1. Pd5Ni intermetallic (P4/mmm), (110) face, thickness t = 5.8 Å: EAM (force field) surface energy per unit area 1.6 J m⁻²
2. Mg3Y3RhPd2 (P-62m), (10-10) surface, 19.0 Å film: r2SCAN surface energy per unit area 1.2 J m⁻²
3. V4Mo intermetallic (R-3m), (0001) face, thickness t = 17.4 Å: LDA (remark: doubtful: it includes the strain energy of another functional's geometry) surface energy per unit area 3.3 J m⁻²
4. LaRu2Si2N (I4/mmm), (100) face, thickness t = 6.1 Å: r2SCAN surface energy per unit area 2.1 J m⁻²
5. Hf2Au3 intermetallic (I4/mmm), (110) face, thickness t = 4.9 Å: r2SCAN surface energy per unit area 1.4 J m⁻²
6. W4Pt5Cu (P4/mmm), (110) surface, 7.7 Å film: LDA (remark: doubtful: it includes the strain energy of another functional's geometry) surface energy per unit area 3.3 J m⁻²
7. PtPd4 intermetallic (I4/m), (110) face, thickness t = 8.7 Å: EAM (force field) surface energy per unit area 1.9 J m⁻²
8. Zr8C3N2 (C2/m), (110) face, thickness t = 16.7 Å: PBEsol surface energy per unit area 2.3 J m⁻²
9. CoTeO3 (Pnma), (001) face, thickness t = 10.5 Å: r2SCAN+rVV10 (remark: not the ground state; doubtful: it includes the strain energy of another functional's geometry) surface energy per unit area 0.8 J m⁻²
10. ScHfCu intermetallic (I4mm), (110) face, thickness t = 11.1 Å: PET-MAD-S 1.6 (machine-learned potential) surface energy per unit area 1.6 J m⁻²
11. cubic TiAl3, (111) face, thickness t = 4.6 Å: LDA (remark: doubtful: it includes the strain energy of another functional's geometry) surface energy per unit area 1.5 J m⁻²
12. ScInAl2N4 (P3m1), (11-20) surface, 8.3 Å film: PET-OMat-S (machine-learned potential) surface energy per unit area 1.3 J m⁻²
13. vanadium palladium carbide (V2Pd2C) (R-3m), (10-11) face, thickness t = 7.3 Å: PBEsol surface energy per unit area 2.2 J m⁻²
14. orthorhombic perovskite NaCoF3, (100) face, thickness t = 5.6 Å: PBEsol (remark: not the ground state) surface energy per unit area 0.5 J m⁻²
15. potassium thallium bromide (K2TlBr3) (Immm), (100) face, thickness t = 9.3 Å: r2SCAN surface energy per unit area 0.2 J m⁻²
16. cobalt palladium phosphide (CoPdP) (P4/nmm), (100) face, thickness t = 5.3 Å: PBEsol surface energy per unit area 1.9 J m⁻²
17. Y2Cu6Al intermetallic (P-3m1), (10-10) face, thickness t = 13.9 Å: PET-OMat-S (machine-learned potential) surface energy per unit area 1.2 J m⁻²
18. TiAuCuIn (F-43m), (110) surface, 4.5 Å film: MACE-MPA-0 (machine-learned potential) surface energy per unit area 0.8 J m⁻²
19. Au8ZnAl2 intermetallic (P-1), (001) face, thickness t = 13.2 Å: SOGGA (remark: doubtful: it includes the strain energy of another functional's geometry) surface energy per unit area 1.3 J m⁻²
20. MoIr8 (I4/mmm), (100) surface, 8.1 Å film: HSE06 (remark: doubtful: it includes the strain energy of another functional's geometry) surface energy per unit area 3.4 J m⁻²
21. sodium copper carbide (NaCuC2) (P4/mmm), (110) face, thickness t = 13.1 Å: MACE-MPA-0 (machine-learned potential) surface energy per unit area 0.4 J m⁻²
22. niobium oxide (Nb2O3) (R-3), (0001) face, thickness t = 9.6 Å: HSE06 surface energy per unit area 1.7 J m⁻²
23. Ti2NbPd8 (C2/m), (100) surface, 13.2 Å film: mBEEF (remark: doubtful: it includes the strain energy of another functional's geometry) surface energy per unit area 2.0 J m⁻²
24. CaLa2Ir intermetallic (R-3m), (11-20) face, thickness t = 4.1 Å: PET-OMAD-S (machine-learned potential) surface energy per unit area 0.8 J m⁻²
25. MgSc4PtCu2 intermetallic (R-3m), (10-10) face, thickness t = 6.7 Å: PET-OMat-S (machine-learned potential) surface energy per unit area 1.2 J m⁻²
26. Nb6PtGa (I4/mmm), (100) surface, 4.8 Å film: PBEsol surface energy per unit area 2.2 J m⁻²
27. HfAuIn (P-6m2), (11-20) surface, 7.0 Å film: r2SCAN+rVV10 surface energy per unit area 1.6 J m⁻²
28. strontium titanium oxide (SrTiO3) (R-3), (10-11) face, thickness t = 4.4 Å: HSE06 surface energy per unit area 0.6 J m⁻²
29. TaNiCu (P-6m2), (11-20) surface, 8.3 Å film: WC (remark: doubtful: it includes the strain energy of another functional's geometry) surface energy per unit area 2.9 J m⁻²
30. Ti4IrAu intermetallic (P4/mmm), (110) face, thickness t = 4.3 Å: LDA (remark: doubtful: it includes the strain energy of another functional's geometry) surface energy per unit area 2.5 J m⁻²
31. CsK2At3 (P-3m1), (10-10) face, thickness t = 13.5 Å: r2SCAN+rVV10 surface energy per unit area 0.3 J m⁻²
32. Ga5N2P3 (Imm2), (100) face, thickness t = 3.6 Å: HSEsol (remark: doubtful: it includes the strain energy of another functional's geometry) surface energy per unit area 0.7 J m⁻²